Calculated properties

C (space group Fd-3m), Co on C's site, charge -1, spin 1, about C3v symmetry, nucleus: Co with 4 C at 1.76 Å, part of the defect and with the most spin by PBEsol on HSE06 geometries (remark: not checked against measurements) → ⁵⁹Co nuclear quadrupole coupling constant 185 MHz
5-fold site on the ScF3(100) surface, ligand transfer F* + HCOOH → HCOO* + HF, which hands HCOO to a top Sc atom (originally bonded to 5 F), 1.62 nm² cell by rev-vdW-DF2//r²SCAN+rVV10 (remark: not checked against measurements) → adsorption energy before reaction (negative if bound) -1.59 eV, ΔE_rxn (separated reactants → adsorbed products, before desorption) -1.24 eV, ΔEr between separated reactants and separated products, surface in its lowest-lying structure found -0.62 eV
zincblende InP (space group F-43m), S_P–V_In center, charge 0, spin 1, about Cs symmetry by PBEsol on HSE06 geometries (remark: such values missed their lab check; the ground state is unsure; not corrected for spin contamination; values under 150 MHz may be the supercell's) → spin-spin contribution to the zero-field splitting D -714 MHz, spin-spin ZFS parameter abs(ESS) 137 MHz
diffusion of the interstitial H along the coincidence interface of Al3Sc(111) with Ti(0001), matched at 1:4 surface cells, rotated by 0°, Ti strained by -1.6% and -1.6% by DFT-PBEsol (remark: the same calculation in r2SCAN missed its lab check; an idealized interface) → defect segregation energy with respect to bulk Al3Sc (negative = bound) -1.34 eV